Simulation summary

When the transition structure for RuH(GeH3)(CO)3 formation from Ru(CO)3 and GeH4 by gas-phase oxidative addition (2-step reaction in the singlet state, step 2) is calculated with ωB97X-D3(BJ), the germanium–hydrogen distance for the bond that the reaction cleaves is 1.90 Å, the germanium-hydrogen bond order from Mayer analysis for the bond that the reaction breaks is 0.45, the r_Ru–Ge (bond formed during the reaction) is 2.34 Å, the Ru-Ge MBO (bond formed on reaction) is 0.74, the r_Ru–H (bond formed during the reaction) is 1.72 Å and the Ru-H MBO (bond formed on reaction) is 0.53.
When the TS for the abstraction GeH4 + CF3 → GeH3 + CHF3 in the gas phase (on the doublet surface) is calculated with ωB97X-D3(BJ), the length of the Ge-H bond being cleaved is 1.62 Å, the Ge-H Mayer bond order (breaking bond) is 0.74, the interatomic distance R(C-H) of the incipient bond is 1.68 Å and the Mayer bond order between the bond-forming C and H atoms is 0.23.